DFT results

Crystal, Space group, System, Functional, Remark, Result
Fe, Im-3m, "(110) cleavage with Sn replacing Fe atoms at the fracture plane, 4.55 Sn atoms/nm² (1 per 4 primitive surface cells), charge-neutral supercell, cleaved between atomic layers 1.97 Å apart", RPBE on rescaled PBEsol geometries, not checked against measurements, "change in unrelaxed cleavage energy per Sn atom with respect to the pristine crystal -1.32 eV; critical cleavage stress σc for rigid separation, estimated at the PBEsol peak-stress opening 25.8 GPa; peak traction change Δσ_max/σ_max,0 relative to the pure crystal (estimated at the PBEsol peak opening) -14.5 %"
Au, Fm-3m, "(111) cleavage with Sn replacing Au atoms at the fracture plane, 3.39 Sn atoms/nm² (1 per 4 primitive surface cells), charge-neutral supercell, cleaved between atomic layers 2.38 Å apart", r2SCAN+rVV10 on r2SCAN geometries, not checked against measurements, "change in unrelaxed cleavage energy per Sn atom with respect to the pristine crystal -0.80 eV; ideal cleavage strength (rigid separation, estimated at the opening where the r2SCAN stress peaks) 11.8 GPa; relative change in cohesive strength vs. the pure crystal (estimated at the r2SCAN peak-stress separation) -22.2 %"
Cu, Fm-3m, "cleavage through a sheet of Sn on Cu sites in the (111) plane, 4.52 Sn per nm² or 1 per 4 primitive cells of the plane, neutral cell, cut between atomic planes 2.06 Å apart", r2SCAN, not checked against measurements, change in unrelaxed cleavage energy per Sn atom with respect to the pristine crystal -1.22 eV; theoretical cohesive strength for rigid-block separation 16.5 GPa; relative change in peak traction with respect to the pure crystal -25.7 %